{"compound": "glassy InGaZnO4", "system": "O atom (bonded to 1 In, 1 Ga and 1 Zn; 2.97 Å from the defect) at an O vacancy holding one H (charge +1; as H on metal; the missing O was bonded to 3 In and 1 Zn; nearest metals Zn at 2.1 Å, In at 2.1 Å, In at 2.6 Å, In at 2.8 Å and Ga at 3.0 Å)", "method": "LAK on r2SCAN geometries", "remark": "such values missed their lab check; a learned potential made the glass; the structure isn't a minimum in HSE06", "¹⁷O NMR quadrupolar coupling parameter C_Q [MHz]": 4.77}